{"formula": "RbMnSb", "sg": "P4/nmm", "xc": "vdW-DF2", "net magnetic moment [μB/atom]": 0.0}